Simulation summary

Crystal & System & Method & Remark & Barrier height ΔE‡ above the adsorbed pre-reaction complex [eV] & ΔETS vs. isolated reactants [eV] & Backward barrier from the surface-bound products [eV] \\
\hline
α-cristobalite SiO2(101) with 4.9 single silanols per nm² & etch step (*NH)2(*O)SiF + HF(g) + H2O(g) → (*NH)2SiF2 + *OH + H2O(g) (HF breaking the Si-O back bond, with H2O as the proton's relay; NH in place of two of the site's O neighbours), 1.63 nm² cell & rev-vdW-DF2//r2SCAN+rVV10 & r2SCAN+rVV10 missed its lab check on barriers; a lower path may exist & 1.90 & 0.65 & 1.40 \\